Simulation summary

Calculations on the (0 1 0) surface plane of Al4Cu2Co (Cm, no. 8) (4.1 Å thick layer) with HSE yield a magnetic moment of 0.26 μB per atom.
Calculations on the (0 0 1) surface plane of AlFe2 (I41/amd, no. 141) (11.2 Å thick layer) with DFT-LDA yield a magnetic moment of 1.35 μB per atom.
With BEEF-vdW, we obtain for Cu6Ni4RhCo3 (Pm, no. 6) a magnetic moment of 0.55 μB per atom.
Calculations on the (11-20) surface plane of CuO2Br (R-3m, no. 166) (4.7 Å thick layer) with GGA-PBEsol yield a magnetic moment of 0.08 μB per atom.